Q: What does r²SCAN give for tetragonal ZnPdCoTi (P4mm, No. 99)?
A: The unsigned quadrupole coupling constant (QCC) of Co is 9.80 MHz, the highest-frequency Co NQR line is 2.10 MHz, the main component V$_{zz}$ of the EFG tensor at Pd is -4.64 ×10²¹ V/m², the asymmetry parameter of the electric field gradient at Pd is 0.00, the unsigned quadrupole coupling constant (QCC) of Pd is 74.0 MHz and the highest-frequency Pd NQR line is 22.2 MHz.

Q: What does r²SCAN give for triclinic LuKP$_2$S$_6$ (P$\bar{1}$, No. 2)?
A: The unsigned quadrupole coupling constant (QCC) of Lu is 893 MHz and the highest-frequency Lu NQR line is 190 MHz.

Q: What does r²SCAN give for cubic La$_6$Sb$_4$O$_{12}$Se$_3$ (Fd$\bar{3}$m, No. 227)?
A: The unsigned quadrupole coupling constant (QCC) of Sb is 446 MHz, the highest-frequency Sb NQR line is 134 MHz, the main component V$_{zz}$ of the EFG tensor at O is 6.57 ×10²¹ V/m², the asymmetry parameter of the electric field gradient at O is 0.13, the unsigned quadrupole coupling constant (QCC) of O is 4.07 MHz and the highest-frequency O NQR line is 1.22 MHz.

Task: estimate the r²SCAN+rVV10 result for triclinic C$_{14}$H$_{10}$O$_2$N$_2$Br$_2$ (P$\bar{1}$, No. 2).
Answer: unsigned quadrupole coupling constant (QCC) of N 4.22 MHz, highest-frequency N NQR line 3.62 MHz, main component V$_{zz}$ of the EFG tensor at Br 73.5 ×10²¹ V/m², asymmetry parameter of the electric field gradient at Br 0.06, unsigned quadrupole coupling constant (QCC) of Br 549 MHz and highest-frequency Br NQR line 275 MHz

Task: estimate the r²SCAN result for trigonal ordered Sr$_{0.5}$Ca$_{0.5}$ZnSi (P$\bar{3}$m1, No. 164).
Answer: unsigned quadrupole coupling constant (QCC) of Ca 0.171 MHz, highest-frequency Ca NQR line 0.037 MHz, main component V$_{zz}$ of the EFG tensor at Zn 12.1 ×10²¹ V/m², asymmetry parameter of the electric field gradient at Zn 0.00, unsigned quadrupole coupling constant (QCC) of Zn 35.6 MHz and highest-frequency Zn NQR line 10.7 MHz

Q: What does r²SCAN give for orthorhombic Ga$_2$NiMg (Cmcm, No. 63)?
A: The unsigned quadrupole coupling constant (QCC) of Ni is 4.43 MHz, the highest-frequency Ni NQR line is 2.24 MHz, the main component V$_{zz}$ of the EFG tensor at Ga is 5.36 ×10²¹ V/m², the asymmetry parameter of the electric field gradient at Ga is 0.26, the unsigned quadrupole coupling constant (QCC) of Ga is 22.2 MHz and the highest-frequency Ga NQR line is 11.2 MHz.

Task: estimate the r²SCAN result for hexagonal Al$_3$RuLa$_3$Ge$_2$ (P$\bar{6}$2m, No. 189).
Answer: unsigned quadrupole coupling constant (QCC) of Ru 47.7 MHz, highest-frequency Ru NQR line 14.3 MHz, main component V$_{zz}$ of the EFG tensor at Al -3.20 ×10²¹ V/m², asymmetry parameter of the electric field gradient at Al 0.18, unsigned quadrupole coupling constant (QCC) of Al 11.3 MHz and highest-frequency Al NQR line 3.38 MHz

Q: What does r²SCAN+U give for tetragonal Mn$_2$La$_2$BaO$_7$ (I4/mmm, No. 139)?
A: The unsigned quadrupole coupling constant (QCC) of La is 78.4 MHz, the highest-frequency La NQR line is 16.8 MHz, the main component V$_{zz}$ of the EFG tensor at Mn is 1.37 ×10²¹ V/m², the asymmetry parameter of the electric field gradient at Mn is 0.00, the unsigned quadrupole coupling constant (QCC) of Mn is 10.9 MHz and the highest-frequency Mn NQR line is 3.27 MHz.